BaCuTeO6 [P312]; GAM; average DOS within approximately ±0.2 eV of the Fermi level 0.656 states/eV per atom
Ba2TiNbO6 [P4/mmm]; DFT (LDA); average DOS within approximately ±0.2 eV of the Fermi level 0.200 states/eV per atom
rhombohedral RbSmO2 [No. 166]; vdW-DF2; average DOS within approximately ±0.2 eV of the Fermi level 1.209 states/eV per atom; average Fermi velocity 0.417 10⁵ m/s; degree of spin polarisation around EF 100 %; largest atomic spin magnetic moment 4.963 Bohr magnetons
tetragonal PdPt4Ni3 [No. 139]; DFT-PBEsol; average DOS within approximately ±0.2 eV of the Fermi level 1.527 states/eV per atom; degree of spin polarisation around EF -31.74 %; G_VRH 94.99 GPa; Young's modulus (Voigt–Reuss–Hill average) 252.4 GPa; C11 345.4 GPa; C12 216.8 GPa
monoclinic Co4Cu5Ni [No. 10], uniaxially strained by +0.8% along [100]; DFT-r2SCAN; average DOS within approximately ±0.2 eV of the Fermi level 0.652 states/eV per atom; degree of spin polarisation around EF -54.98 %; largest atomic spin magnetic moment 1.930 Bohr magnetons; energy relative to the unstrained structure 0.440 meV/atom; uniaxial normal stress (compression negative) 1.669 GPa
tetragonal Co2NiGa [No. 123], using the Pt2NiGa cell parameters; MS-B86bl; average DOS within approximately ±0.2 eV of the Fermi level 0.674 states/eV per atom; average Fermi velocity 2.600 10⁵ m/s; degree of spin polarisation around EF -48.01 %; largest atomic spin magnetic moment 1.695 Bohr magnetons
HfCuSiAs [P4/nmm], +2.25% shear strain between [001] and [100]; WC; average DOS within approximately ±0.2 eV of the Fermi level 0.181 states/eV per atom
trigonal SrCaAu2Pb2 [No. 164]; DFT-PBEsol; average DOS within approximately ±0.2 eV of the Fermi level 0.295 states/eV per atom
AlB2-type VB2 [No. 191], ε_biax = -2.4% in the (0001) plane, all other strains zero; LAK; average DOS within approximately ±0.2 eV of the Fermi level 0.382 states/eV per atom; average Fermi velocity 5.176 10⁵ m/s; energy relative to the unstrained structure 26.14 meV/atom; average in-plane stress (tensile positive) -22.13 GPa
MAX-phase Ti2GaC, uniaxially strained by -1.2% along [0001]; MS-PBEl; average DOS within approximately ±0.2 eV of the Fermi level 0.338 states/eV per atom; energy relative to the unstrained structure 1.340 meV/atom; uniaxial normal stress (compression negative) -3.112 GPa
hexagonal ordered ScAs0.5Sb0.5 [No. 194]; DFT-PBEsol; average DOS within approximately ±0.2 eV of the Fermi level 0.270 states/eV per atom; G_VRH 45.99 GPa; Young's modulus (Voigt–Reuss–Hill average) 116.2 GPa; C11 122.0 GPa; C12 51.12 GPa; C13 64.32 GPa
hexagonal LaIn2 [No. 191], using the GdIn2 cell parameters; DFT-PBEsol; average DOS within approximately ±0.2 eV of the Fermi level 0.644 states/eV per atom; average Fermi velocity 4.555 10⁵ m/s
Pd5Cu [Cmmm], -0.75% biaxial strain in the (001) plane; DFT-r2SCAN; average DOS within approximately ±0.2 eV of the Fermi level 1.294 states/eV per atom; energy relative to the unstrained structure 0.902 meV/atom; average in-plane stress (tensile positive) -1.181 GPa
B11 TiAu [P4/nmm], -2% biaxial strain in the (001) plane; BEEF-vdW; average DOS within approximately ±0.2 eV of the Fermi level 0.517 states/eV per atom; average Fermi velocity 4.153 10⁵ m/s; average in-plane stress (tensile positive) -2.524 GPa
ZrAg5 [P4/mmm]; DFT-PBEsol; average DOS within approximately ±0.2 eV of the Fermi level 0.458 states/eV per atom
hexagonal NiCoGe [No. 194]; DFT-r2SCAN; average DOS within approximately ±0.2 eV of the Fermi level 0.762 states/eV per atom
hexagonal Zr2FeN [No. 194]; TM; average DOS within approximately ±0.2 eV of the Fermi level 0.417 states/eV per atom; degree of spin polarisation around EF 0.75 %; largest atomic spin magnetic moment 1.586 Bohr magnetons
Pd6Se [R-3m], +2% uniaxial strain along [1-100]; DFT-r2SCAN (remark: doubtful: the average over energy may be far from the value at the Fermi level itself, and can even change the other way); average DOS within approximately ±0.2 eV of the Fermi level 0.805 states/eV per atom
orthorhombic Cu2PbS2Te [No. 44]; WC; average DOS within approximately ±0.2 eV of the Fermi level 0.733 states/eV per atom
rhombohedral Nb3Ru4In [No. 166], biaxial ε∥ = -1.5%, (0001) plane; DFT-r2SCAN; average DOS within approximately ±0.2 eV of the Fermi level 0.970 states/eV per atom; energy relative to the unstrained structure 8.121 meV/atom; average in-plane stress (tensile positive) -5.681 GPa
trigonal Ti2Ni4ZnAl [No. 164]; optB86b-vdW; average DOS within approximately ±0.2 eV of the Fermi level 0.814 states/eV per atom
tetragonal HfZr4Zn [No. 123], biaxial ε∥ = +1.5%, (100) plane; DFT (LDA); average DOS within approximately ±0.2 eV of the Fermi level 1.344 states/eV per atom
cubic ScO2 [No. 225]; DFT-HSE06; average DOS within approximately ±0.2 eV of the Fermi level 0.878 states/eV per atom; average Fermi velocity 3.137 10⁵ m/s; relative energy vs. the C2/m polymorph 623.3 meV/atom
tetragonal Fe6AlSi [No. 123]; PBEsol+SOC; average DOS within approximately ±0.2 eV of the Fermi level 0.545 states/eV per atom; largest atomic spin magnetic moment 2.318 Bohr magnetons; magnitude of the largest atomic orbital magnetic moment 0.062 Bohr magnetons
Bi2RuTiO6 [C2/m], at 8 GPa; WC; average DOS within approximately ±0.2 eV of the Fermi level 0.330 states/eV per atom
tetragonal TiNb4C4 [No. 87], uniaxially strained by +1% along [110]; HSE03; average DOS within approximately ±0.2 eV of the Fermi level 0.397 states/eV per atom
cubic ZnNbF6 [No. 225]; DFT-r2SCAN (remark: doubtful: the average over energy may be far from the value at the Fermi level itself, and can even change the other way); average DOS within approximately ±0.2 eV of the Fermi level 1.861 states/eV per atom
Ca3Y [P4/mmm]; DFT-HSE06; average DOS within approximately ±0.2 eV of the Fermi level 0.956 states/eV per atom; average Fermi velocity 3.540 10⁵ m/s
cubic NiInSn [No. 216]; DFT (LDA); average DOS within approximately ±0.2 eV of the Fermi level 0.344 states/eV per atom; average Fermi velocity 9.843 10⁵ m/s
monoclinic BaCa3Sn2Sb4 [No. 5], 4 GPa; DFT-HSE06; average DOS within approximately ±0.2 eV of the Fermi level 0.262 states/eV per atom
trigonal Hf2Ni3CuGa2 [No. 156]; DFT-r2SCAN; average DOS within approximately ±0.2 eV of the Fermi level 0.368 states/eV per atom
TiSnS2Se2 [C2/m], +0.8% biaxial strain in the (100) plane; DFT-r2SCAN; average DOS within approximately ±0.2 eV of the Fermi level 0.192 states/eV per atom